r2SCAN meta-GGA predicts that a neutral Se-site vacancy in ordered CdS0.25Se0.25Te0.5 [P-4m2] (supercell size: 32 atoms) has a mean outward relaxation of the nearest neighbours around the defect of -0.001 Å and a greatest distance moved by any host atom of 0.811 Å.
r2SCAN meta-GGA gives a neutral P vacancy (site 1 of 8) in Ga7AlP8 [Cm] (32-atom cell) a mean outward relaxation of the nearest neighbours around the defect of -0.247 Å and a greatest distance moved by any host atom of 0.533 Å.
r2SCAN meta-GGA gives neutral antisite Si on the Hf sublattice in HfTa2Si2 [P4/mbm] (supercell size: 40 atoms) a mean outward relaxation of the nearest neighbours around the defect of -0.028 Å and a greatest distance moved by any host atom of 0.029 Å.
r2SCAN meta-GGA gives a neutral Cu-site vacancy in Hf2Cu2Ga [P4/mbm] (supercell size: 30 atoms) a mean outward relaxation of the nearest neighbours around the defect of -0.030 Å and a greatest distance moved by any host atom of 0.094 Å.